| crystal | case | method | remark | result |
|---|---|---|---|---|
| m-HfO$_{2}$ | Nb-F pair ($\mathrm{Nb_{Hf}}$–$\mathrm{F_{O}}$), minimum-energy configuration at every charge state | HSE | the supercell may bias an open shell's anisotropy; not checked against measurements | lowest eigenvalue of the elastic dipole tensor in charge state 0 (positive for lattice expansion) -0.6 eV; intermediate principal elastic dipole component, charge 0 (sign convention: positive = expansive) 1.6 eV; highest principal component of the elastic dipole tensor, P$_{max}$ (charge state 0, positive for expansion of the host) 4.4 eV |
| alpha-Al$_{2}$O$_{3}$ | Ca-C pair ($\mathrm{Ca_{Al}}$–$\mathrm{C_{O}}$), minimum-energy configuration at every charge state | DD-r²SCAN | the pair may not be bound; the supercell may bias an open shell's anisotropy; not checked against measurements | lowest eigenvalue of the elastic dipole tensor in charge state -2, with the Fermi level at the VBM (positive for lattice expansion) 17.4 eV; intermediate principal value of the elastic dipole tensor (positive = expansive) for charge state -2, Fermi level at the VBM 43.2 eV; largest principal elastic dipole component, q = -2, Fermi level referenced to and set at the VBM (positive sign for lattice dilation) 46.2 eV |